Compound & Symmetry & System & Method & Remark & Result \\
\hline
tellurium tetrabromide (TeBr$_4$) & P-1 & neutral interstitial Li (Li$_\text{i}$), cell size N$_{atoms}$ = 30 & DD-PBE0 & doubtful & calculated widest band gap in the vicinity of the Fermi level 1.518 eV \\
Cr3Mn3O8 & C2/m & V substituting for Cr (site 1 of 2), 1 in 6 & GGA-PBEsol & not the ground state; doubtful: the moment doesn't fit the electron count, so bands are partly filled on this k-mesh & total spin moment m$_s$ of the cell 44.01 μB; maximum spin magnetic moment on a single atom 3.966 μB \\
Ca6 Ge1 N6 Si1 & R3 & - & GGA-PBEsol & - & longitudinal wave velocity of the polycrystalline aggregate 7.007 km s⁻¹; polycrystalline shear wave velocity 4.156 km s⁻¹; Debye temperature Θ$_D$ from the average sound velocity 549.1 K \\
Co2 Nb1 Ta2 W1 & Fmm2 & - & r²SCAN & - & mean atomic volume 15.0 Å^3/atom \\
Cd3 S1 Se3 Zn1 & Amm2 & neutral Cd vacancy (VCd) (next to 1 S and 3 Se), cell size N$_{atoms}$ = 32 & r²SCAN & - & average outward relaxation of the first-neighbor shell around the defect -0.146 Å; largest displacement of a host atom 0.208 Å \\
Mg2 S2 Te3 Zn3 & R3m & (11-20)-oriented surface, film thickness 8.4 Å & HSE06 & - & calculated direct band gap 2.951 eV \\
HoH2O2Cl & P21/m & (010) surface, 3.6 Å film & PBEsol+SOC & - & EA 5.12 eV \\
Pt1 Ru1 & C2/m & Ni-for-Pt substitution (NiPt), site fraction 1/18 & r²SCAN & - & substitution energy 0.13 eV \\
VTaO4 & P2/c & neutral Ta interstitial, 24-atom cell, from the pure elements & r²SCAN+D3(BJ)-ATM & doubtful: it includes the strain energy of another functional's geometry & ΔE$_f$ 0.87 eV \\
Nb1 S2 Se2 W1 & C2/m & - & HSE06+D3(BJ) & - & density of states within about 0.4 eV of the Fermi energy 0.342 states/eV per atom \\
B2 Pd13 & P-1 & C-for-B substitution (CB), site fraction 1/4 & r²SCAN & - & substitution energy 1.59 eV \\
Bi2 Cd2 Sc1 Zr1 & P-4m2 & - & MACE-MPA-0 (machine-learned potential) & - & mean atomic volume 25.7 Å^3/atom \\
Al2 Cu1 Y1 & C2/m & Ta-for-Y substitution (TaY) (20-fold site), site fraction 1/9 & rev-vdW-DF2 & - & density of states within about 0.4 eV of the Fermi energy 0.506 states/eV per atom \\
Pu1 Ru1 & Pm-3m & (110)-oriented surface, film thickness 7.0 Å & GGA-PBEsol & doubtful & vacuum work function 3.26 eV \\
Ge1 Pt1 Zr2 & P2$_1$/m & (010)-oriented surface, film thickness 3.9 Å & r²SCAN & - & γ$_{surf}$ 1.85 J m⁻² \\
Al1 Mg5 Pd1 & P4/mmm & - & r²SCAN+rVV10 & - & density of states within about 0.4 eV of the Fermi energy 0.329 states/eV per atom \\
Al1 Na1 P2 Se6 & C2 & - & vdW-DF3-opt2 & - & electron effective mass 0.28 m_e \\
Mo2 O7 Y2 & Fd-3m & Lu-for-Y substitution (LuY), site fraction 1/8 & GGA-PBEsol & - & density of states within about 0.4 eV of the Fermi energy 0.313 states/eV per atom; spin polarization around the Fermi energy 81.81 %; total spin moment m$_s$ of the cell 16 μB; maximum spin magnetic moment on a single atom 1.087 μB \\
Bi1 K1 S1 Te1 & R3m & (11-20)-oriented surface, film thickness 4.3 Å & LDA & - & E$_{vac}$ − E$_{VBM}$ 4.53 eV \\
C1 Si5 & P2/m & neutral Si vacancy (VSi) (site 5 of 5), 48-site supercell, μ_Si at the Si-rich limit & SG4 & doubtful: it includes the strain energy of another functional's geometry & ΔE$_f$ 1.18 eV \\
tetragonal potassium niobate & - & Hf-for-Nb substitution (HfNb), site fraction 1/6 & DD-RSH-CAM & - & calculated widest band gap in the vicinity of the Fermi level 3.284 eV; calculated energy gap between occupied and unoccupied states 0.000 eV; total spin moment m$_s$ of the cell 1 μB; maximum spin magnetic moment on a single atom 0.161 μB \\
Au6 Ti1 Y1 & Pmm2 & neutral Y vacancy (VY), cell size N$_{atoms}$ = 32 & GGA-PBEsol & - & density of states within about 0.4 eV of the Fermi energy 0.558 states/eV per atom \\
Mo1 Nb1 P3 Ta1 & Cm & neutral Ta-on-Mo antisite (TaMo), cell size N$_{atoms}$ = 36 & GGA-PBEsol & - & density of states within about 0.4 eV of the Fermi energy 0.343 states/eV per atom \\
Cl4 Cu2 K1 Li1 & I222 & - & GGA-PBEsol & - & formation energy from the elements -1.18 eV atom⁻¹ \\
Co3 Mo1 W2 & Pmm2 & (110)-oriented surface, film thickness 4.3 Å & GGA-PBEsol & - & density of states within about 0.2 eV of the Fermi energy 1.192 states/eV per atom \\
Cl1 I5 Mn2 & Amm2 & - & rev-vdW-DF2 & - & mean atomic volume 32.2 Å^3/atom \\
nickel aluminate (NiAl$_2$O$_4$) & I4$_1$/amd & C-for-Ni substitution (CNi), site fraction 1/4 & GGA-PBEsol & - & substitution energy 3.90 eV \\
Cu2 Pd1 Pt1 & Fm-3m & (110)-oriented surface, film thickness 8.4 Å & HSE06 & doubtful: it includes the strain energy of another functional's geometry & γ$_{surf}$ 1.52 J m⁻² \\
Si2 Ta2 Zr1 & P4/mbm & Ti-for-Zr substitution (TiZr), site fraction 1/6 & r²SCAN+SOC & - & substitution energy -0.07 eV \\
SnSi8C & Cm & (010) surface, 3.7 Å film & MVS & - & calculated bandgap energy 1.02 eV \\
Ag1 Cu5 Zn4 & P4/mmm & - & r²SCAN & - & formation energy from the elements -0.06 eV atom⁻¹ \\
GdAl3C3 & P63/mmc & neutral C-on-Al antisite (3-fold site), 42-atom cell, from the pure elements & HSE06 & doubtful: it includes the strain energy of another functional's geometry & ΔE$_f$ 4.75 eV \\